The (112) facet of PbAl₃CdAs₅ (P1) was studied in r2SCAN, where its surface energy equals 0.7 J/m2.

The (10-10) surface of Ti2Cu2P3 (P63/mmc) was studied in r2SCAN, where its surface energy equals 1.0 J/m2.

Within r2SCAN, the (10-11) surface of Sc2Fe3Co (R-3m) is found to have a surface energy of 2.2 J/m2.

Within r2SCAN, the (110) facet of InSe (Pnnm) (remark: perhaps lowered by a distortion) is found to have a surface energy of 0.4 J/m2.

The (203) facet of InBa₂Sb₂F (P2₁2₁2₁) was studied in r2SCAN+rVV10, where its surface energy equals 0.7 J/m2.

Within r2SCAN, the (010) facet of MgGe₃O₇ (P1̄) (another termination) is found to have a surface energy of 1.0 J/m2.

Within r2SCAN, the (101̄0) facet of SnCuY₃S₇ (P6₃) is found to have a surface energy of 0.6 J/m2.

Within r2SCAN, the (001) facet of AlGa₂Ta (I4̄m2) is found to have a surface energy of 1.7 J/m2.

The (211) surface of Sn2O (Ibam) was studied in r2SCAN (remark: perhaps lowered by a distortion), where its surface energy equals 0.2 J/m2.

The (001) facet of Y₄ON (P2₁/m) was studied in r2SCAN, where its surface energy equals 1.0 J/m2.

Within r2SCAN, the (112) facet of D022 Ni₃Ta (nonmagnetic calculation) is found to have a surface energy of 2.6 J/m2.

The (101) surface of Cu3HfTa3O12 (P2/c) was studied in r2SCAN, where its surface energy equals 1.3 J/m2.

Within r2SCAN, the (118) facet of RuMo₂Ti₂ (I4/mmm) is found to have a surface energy of 3.0 J/m2.

The (101̄4) facet of AlNaS₂ (R3̄m) was studied in r2SCAN+rVV10, where its surface energy equals 0.5 J/m2.

Within r2SCAN+rVV10, the (102) facet of SbN₉ (P1̄) is found to have a surface energy of 0.2 J/m2.

The (102) facet of In₄RuSr (Pmma) was studied in r2SCAN, where its surface energy equals 0.9 J/m2.

Within r2SCAN, the (11-21) surface of VReSi4 (P6422) (remark: may be polar) is found to have a surface energy of 2.0 J/m2.

The (110) surface of LuRh (Pm-3m) was studied in r2SCAN, where its surface energy equals 1.6 J/m2.

The (101) surface of YBiO2Cl2 (Pmm2) was studied in r2SCAN, where its surface energy equals 0.4 J/m2.

The (211) facet of Re₃Mo₄Ta₃Li₄N₁₆ (Amm2) was studied in r2SCAN (remark: may be polar), where its surface energy equals 2.2 J/m2.

Within r2SCAN, the (111) facet of Sn₉Sb₆OSe₂ (Cm) is found to have a surface energy of 0.3 J/m2.

The (112) facet of Al₇Ga₈TlAs₁₆ (I4̄2m) was studied in r2SCAN, where its surface energy equals 0.9 J/m2.

Within r2SCAN+rVV10, the (10-13) surface of Cs2O (P-3m1) is found to have a surface energy of 0.2 J/m2.

Within r2SCAN+rVV10, the (110) facet of PdK₂Sb₂ (Cmcm) is found to have a surface energy of 0.3 J/m2.